Ga2NiRh3 [P4/mmm, No. 123], (110) facet, 8.4 Å thin film | r2SCAN+rVV10 | net moment 0.33 μB/atom
MgScHf, (100) film, about 8 Å thick | HSE12+SOC | work function 3.25 eV
F6MgMnRb2 [Fm-3m, No. 225] | HSE06 | calculated widest gap near the Fermi level 5.897 eV | calculated gap between filled and empty levels 5.897 eV | largest spin moment on one atom 4.476 μB
Cl6Li2MnPb [R-3, No. 148] | HISS | calculated band gap 4.88 eV
Cd3S3Se2Zn2 [Imm2, No. 44], neutral lithium interstitial (Li_{i}), 30-atom cell, μi = μi(pure element) | PBEsol | defect formation energy 0.04 eV
MnNb5 [P4/mmm, No. 123], (101) facet, 9.1 Å thin film | PBEsol | calculated band gap 0.00 eV
BaCo2F6 [P-31m, No. 162], (11-20) facet, 8.0 Å thin film | HSE06 | electron affinity 2.20 eV
platinum monoboride [Fmmm, No. 69] | PBEsol (remark: doubtful: two programs disagree under PBEsol) | refractive index at 193 nm 1.489
C4GaTi8 [C2/m, No. 12], tantalum at the titanium position (TaTi) (site 2 of 2), 1/16 substitution | r2SCAN | substitution energy 0.22 eV
CoPt6Sn [P4/mmm, No. 123], neutral carbon interstitial (C_{i}), periodic cell with 32 atoms | PBEsol (remark: doubtful) | net spin moment of the cell 1.938 μB
MnRuVZn [F-43m, No. 216], mercury at the zinc position (Hg_{Zn}), 1/8 substitution | PBEsol+DMFT | largest lasting moment of a d shell in the paramagnet 2.580 μB | largest instantaneous moment of a d shell 3.043 μB
Hf2Zn3 [Cmcm, No. 63], (001) facet, 6.3 Å thin film | LDA | density of states within about 0.2 eV of the Fermi level 1.047 states/eV per atom